{"formula": "CaMn2Sb2", "sg": "P-3m1", "case": "transition: Néel", "xc": "r2SCAN linear response", "Weiss temperature from linear-response exchange parameters [K]": -1260}
{"formula": "Fe2Sc", "sg": "Fd-3m", "case": "transition: Curie", "xc": "PBE linear response", "Weiss temperature from linear-response exchange parameters [K]": 901, "magnon band width W_mag (linear-response method) [meV]": 452, "spin stiffness D from linear-response theory [meV Å²]": 563}
{"formula": "BCoMn3Y", "sg": "P6/mmm", "case": "transition: Curie", "xc": "PBE linear response", "Weiss temperature from linear-response exchange parameters [K]": 106}
{"formula": "FeKSe2", "sg": "C2/c", "case": "transition: Néel", "xc": "r2SCAN linear response", "Weiss temperature from linear-response exchange parameters [K]": -1970, "magnon band width W_mag (linear-response method) [meV]": 209, "spin-wave speed c from linear-response exchange parameters [km s⁻¹]": 90.0}
{"formula": "CoH6MnRb", "sg": "Imma", "case": "transition: Curie", "xc": "r2SCAN linear response", "Weiss temperature from linear-response exchange parameters [K]": -10, "magnon band width W_mag (linear-response method) [meV]": 1616, "spin stiffness D from linear-response theory [meV Å²]": 114}
{"formula": "CuLi2Mn3P3", "sg": "P4/nmm", "case": "transition: Néel", "xc": "r2SCAN linear response", "Weiss temperature from linear-response exchange parameters [K]": -3033}
{"formula": "AsMnOY", "sg": "P4/nmm", "case": "transition: Néel", "xc": "PBE linear response", "Weiss temperature from linear-response exchange parameters [K]": -3678}
{"formula": "spinel CdCr2S4", "sg": "Fd-3m", "case": "transition: Curie", "xc": "PBE linear response", "Weiss temperature from linear-response exchange parameters [K]": 190, "observed": "Curie-Weiss temperature = 156 K (spinel)"}
{"formula": "CuMn2N4P", "sg": "I-42m", "case": "transition: Curie", "xc": "PBE linear response", "Weiss temperature from linear-response exchange parameters [K]": -598}
{"formula": "CrN3Nd2", "sg": "Immm", "xc": "r2SCAN linear response", "Weiss temperature from linear-response exchange parameters [K]": 270}
{"formula": "Cl5K2Mn", "sg": "P4/mmm", "case": "transition: Néel", "xc": "r2SCAN linear response", "Weiss temperature from linear-response exchange parameters [K]": -262, "magnon band width W_mag (linear-response method) [meV]": 38, "spin-wave speed c from linear-response exchange parameters [km s⁻¹]": 27.9}
{"formula": "KFeS2", "sg": "C2/c", "case": "transition: Néel", "xc": "r2SCAN linear response", "Weiss temperature from linear-response exchange parameters [K]": -2384, "magnon band width W_mag (linear-response method) [meV]": 245, "spin-wave speed c from linear-response exchange parameters [km s⁻¹]": 100.6}
{"formula": "AgFeSe2", "sg": "Pna2_1", "case": "transition: Néel", "xc": "r2SCAN linear response", "Weiss temperature from linear-response exchange parameters [K]": -1217, "magnon band width W_mag (linear-response method) [meV]": 167, "spin-wave speed c from linear-response exchange parameters [km s⁻¹]": 66.2}
{"formula": "AlCrF6Tl2", "sg": "I4/mmm", "case": "transition: Néel", "xc": "r2SCAN linear response", "Weiss temperature from linear-response exchange parameters [K]": -68, "magnon band width W_mag (linear-response method) [meV]": 6, "spin-wave speed c from linear-response exchange parameters [km s⁻¹]": 3.5}
{"formula": "CoCsScSe3", "sg": "Cmcm", "case": "transition: Néel", "xc": "r2SCAN linear response", "Weiss temperature from linear-response exchange parameters [K]": -224, "magnon band width W_mag (linear-response method) [meV]": 44, "spin-wave speed c from linear-response exchange parameters [km s⁻¹]": 26.3}
{"formula": "Br2CoI2K2", "sg": "P-4", "case": "transition: Curie", "xc": "r2SCAN linear response", "Weiss temperature from linear-response exchange parameters [K]": 2}